First-principles data

When Rb3NaCe3Se8 (R-3m, no. 166) is calculated with r2SCAN+rVV10 shifted to the HSE06 gap, the ordinary refractive index at 589 nm is 3.27 and the n (E ∥ c, λ = 589 nm) is 2.62.

We ran r2SCAN+rVV10 shifted to the HSE06 gap on Cs2KTaPo4 (I-42m) and found that its ordinary refractive index at 589 nm is 2.94 and its n (E ∥ c, λ = 589 nm) is 2.99.

When NdNiB5O10 (P21/c, no. 14) is calculated with r2SCAN+U shifted to the HSE06 gap, the index of refraction at 589 nm along a principal axis tilted 10° from a is 1.75, the index of refraction along b at a wavelength of 589 nm is 1.78 and the refractive index at 589 nm nearly normal to the ab plane is 1.79.

When Ra2OCl2 (Ibam) is calculated with r2SCAN+rVV10 shifted to the HSE06 gap, the n_a(589 nm) is 1.78, the index of refraction along b at a wavelength of 589 nm is 1.80 and the n (E ∥ c, λ = 589 nm) is 1.79.

When Li3RuO4 (P2/c, no. 13) is calculated with r2SCAN shifted to the HSE06 gap, the index of refraction at 589 nm along a principal axis tilted 9° from a is 2.36, the index of refraction along b at a wavelength of 589 nm is 2.49 and the refractive index at 589 nm nearly normal to the ab plane is 2.56.

When Y3AsS6 (Cmc21, no. 36) is calculated with r2SCAN shifted to the HSE06 gap, the n_a(589 nm) is 2.72, the index of refraction along b at a wavelength of 589 nm is 2.78 and the n (E ∥ c, λ = 589 nm) is 2.91.

When SrAl2(PO4)2F2 (P212121, no. 19) is calculated with r2SCAN shifted to the HSE06 gap, the n_a(589 nm) is 1.58, the index of refraction along b at a wavelength of 589 nm is 1.60 and the n (E ∥ c, λ = 589 nm) is 1.60.

We ran r2SCAN+rVV10 shifted to the HSE06 gap on C4HF3N2O (P21/c, no. 14) and found that its index of refraction at 589 nm along a principal axis tilted 38° from a is 1.59, its index of refraction along b at a wavelength of 589 nm is 1.76 and its refractive index at 48° from [001] at a wavelength of 589 nm is 1.91.